Calculated properties

With r2SCAN+rVV10, we obtain for orthorhombic BaF5Mn in P2_12_12_1 an energy of formation of -3.53 eV per atom. Calculations on ZnTiN2 in Pna21 with r²SCAN yield a density of 4.90 g/cm³, an energy above competing phases of -57 meV/atom and a cohesive energy of 5.00 eV/atom.